formula	space group	theory	result
ScHf4N5	I4/m	DFT-r2SCAN	mean on site force constant (Sc) 203 N/m; mean on site force constant (Hf) 234 N/m; mean on site force constant (N) 207 N/m
BaSnSi2O6	Cmcm	DFT-r2SCAN	mean on site force constant (Ba) 95 N/m; mean on site force constant (Sn) 173 N/m; mean on site force constant (Si) 746 N/m; mean on site force constant (O) 308 N/m
Cu2MgSiSe3S	Cm	DFT-r2SCAN	mean on site force constant (Cu) 63 N/m; mean on site force constant (Mg) 90 N/m; mean on site force constant (Si) 239 N/m; mean on site force constant (Se) 147 N/m; mean on site force constant (S) 163 N/m
Ca4Al2Si2O11	C2	DFT-r2SCAN	mean on site force constant (Ca) 127 N/m; mean on site force constant (Al) 317 N/m; mean on site force constant (Si) 751 N/m; mean on site force constant (O) 274 N/m
BiCuO2	P21/m	r²SCAN+rVV10	mean on site force constant (Bi) 192 N/m; mean on site force constant (Cu) 190 N/m; mean on site force constant (O) 173 N/m
Ir3Si2	P-3m1	DFT-r2SCAN	mean on site force constant (Ir) 277 N/m; mean on site force constant (Si) 213 N/m
CN	Pnnm	DFT-r2SCAN	mean on site force constant (C) 708 N/m; mean on site force constant (N) 669 N/m
Ba2FeS3	Pnma	r²SCAN+rVV10	mean on site force constant (Ba) 75 N/m; mean on site force constant (Fe) 112 N/m; mean on site force constant (S) 91 N/m